Calculated properties

HSE06, on the structure from r²SCAN, of the electrons alone, at long wavelengths predicts that K6Ta3Nb3O12(BO3)4 [P-62m] has a refractive index n (HSE06) of 1.947 and a HSE06 birefringence of 0.059. LDA against the same structure relaxed again predicts that RbBiO3 [No. 221] (compare: structure) has an E − E_ref (LDA, ref: lower-energy structure in the trial report) of 64 meV/atom. Boltzmann equation in PET-MAD, on a structure that the potential relaxed and DFT didn't predicts that Li2BeSiS4 [No. 82] (temperature: 300) has a Tr(κL)/3 at 300 K (BTE, ML interatomic potential) of 13.25 W/m·K, a highest principal lattice thermal conductivity at 300 K from the Peierls–Boltzmann equation with a machine-learned force field of 13.56 W/m·K, a lattice contribution to the thermal conductivity at 300 K, minimized over direction (Boltzmann equation, ML interatomic potential) of 12.64 W/m·K, a lattice thermal conductivity anisotropy ratio κ_max/κ_min at 300 K (BTE, machine-learned potential) of 1.07, an isotopically pure mean κL at 300 K (MLIP, BTE) of 13.49 W/m·K and an average phonon linewidth as a percentage of frequency at 300 K from a BTE calculation with a machine learning potential (MLP) of 0.68 %. r²SCAN+rVV10 predicts that Cu2ZnBeTe4 [No. 121] has a magnetic moment per atom of 0.00 Bohr magnetons per atom. r²SCAN+rVV10 gives LiSb2 [Fm-3m] an ωp,a of 10.03 eV, a plasma frequency for light polarized along b of 10.03 eV, a plasma energy along the c direction of 10.03 eV and a maximum directional plasma frequency ωp,max of 10.03 eV. DFT (PBEsol) predicts that Nb2CuC [P63/mmc] has a G of 48 GPa and a Young modulus of 134 GPa. DFT (r2SCAN) predicts that BN [No. 216] has a D_calc of 3.50 g/cm^3, an energy relative to competing phases of 59 meV/atom and a cohesive energy per atom of 6.81 eV per atom. In experiments on it, the density is 3.48 g/cm³ (cubic, zincblende, theoretical density) and the cohesive energy is 6.7 eV per atom (zincblende). DFT (r2SCAN) gives NbZn2Ga [No. 63] a phonon-limited resistivity at 300 K along the most conductive direction (r2SCAN, with any spin-orbit correction) of 17.59 μΩ-cm.